First-principles data

zinc-blende GaP in F-43m, Si on Ga's site next to Te on P's site, charge +1, spin 1/2, about C3v symmetry, nucleus: Si with 3 P at 2.24 Å and 1 Te at 2.87 Å, part of the defect and with the most spin | PBEsol on HSE06 geometries (remark: this charge is never the stable one) | site spin magnetisation (Voronoi-cell integration) 0.335 electrons